First-principles data

Within r²SCAN+rVV10, wurtzite-type AlN with calcium substituted on 16.7% and zirconium on 16.7% of the cation sites ((0001) film at -2% biaxial strain, one quasi-random Al32Ca8Zr8N48 cell, lowest unconstrained path found for polarization reversal in 48 formula units) (remark: not checked against measurements) is found to have an activation barrier for ferroelectric switching of 37.6 meV per formula unit.

Within DFT (LDA), Pca2₁ Hf$_{0.75}$Zr$_{0.25}$O$_2$ with 3.12% Si on the cation sites (stress-free, one quasi-random Hf23Zr8SiO64 cell, uniform polarization reversal with oxygen crossing the cation planes, through Pbcm) (remark: not checked against measurements) is found to have an activation barrier for ferroelectric switching of 159.9 meV per formula unit, a ΔE(reversed − initial), same dopant site occupancy of -0.8 meV per formula unit and a half of the polarisation reversal 2P_s along the c-axis of 72.0 μC/cm².

wurtzite-type AlN with magnesium substituted on 16.7% and titanium on 16.7% of the cation sites ((0001) film at +3% biaxial strain, one quasi-random Al32Mg8Ti8N48 cell, uniform polarization reversal through the layered hexagonal structure) was studied in DFT-r2SCAN (remark: not checked against measurements), where its activation barrier for ferroelectric switching equals 78.6 meV per formula unit, its ΔE(reversed − initial), same dopant site occupancy equals -1.7 meV per formula unit and its half of the polarisation reversal 2P_s along the c-axis equals 106.6 μC/cm².

wurtzite AlN with Ca on 25% of the cation sites and Sn on 25% of the cation sites (stress-free, one quasi-random Al24Ca12Sn12N48 cell, lowest unconstrained path found for polarization reversal in 48 formula units) was studied in r²SCAN+rVV10 (remark: not checked against measurements), where its activation barrier for ferroelectric switching equals 58.6 meV per formula unit.

Within HSE06 on r²SCAN+rVV10 geometries, ZrO$_2$:Sr (Pca2₁, 6.25% cation-site substitution, 3.12% of O sites vacant for charge balance) ((001) film at -2% biaxial strain, one quasi-random Zr30Sr2O62 cell, uniform polarization reversal with oxygen crossing the cation planes, through Pbcm) (remark: not checked against measurements) is found to have an activation barrier for ferroelectric switching of 131.4 meV per formula unit.

wurtzite-type GaN with zinc substituted on 16.7% and titanium on 16.7% of the cation sites ((0001) film at 0% biaxial strain, one quasi-random Ga32Zn8Ti8N48 cell, uniform polarization reversal through the layered hexagonal structure) was studied in r²SCAN+rVV10 (remark: not checked against measurements), where its activation barrier for ferroelectric switching equals 409.2 meV per formula unit, its ΔE(reversed − initial), same dopant site occupancy equals -0.3 meV per formula unit and its half of the polarisation reversal 2P_s along the c-axis equals 130.1 μC/cm².

ZrO$_2$:Nd (Pca2₁, 6.25% cation-site substitution, 1.56% of O sites vacant for charge balance) ((001) film at 0% biaxial strain, one quasi-random Zr30Nd2O63 cell, lowest unconstrained path found for polarization reversal in 32 formula units) was studied in HSE06 on r²SCAN+rVV10 geometries (remark: not checked against measurements), where its activation barrier for ferroelectric switching equals 19.6 meV per formula unit.

polar orthorhombic (Pca21) HfO2 with Y on 12.5% of the cation sites and compensating vacancies on 3.12% of the O sites, with the dopants filling adjacent cation planes in turn, normal to the polar phase's c axis (stress-free, Hf28Y4O62 cell, uniform polarization reversal through the tetragonal structure) was studied in DFT-r2SCAN (remark: not checked against measurements; a more distorted form of the stress-free polar phase is lower), where its activation barrier for ferroelectric switching equals 36.4 meV per formula unit and its ΔE(reversed − initial), same dopant site occupancy equals 10.8 meV per formula unit.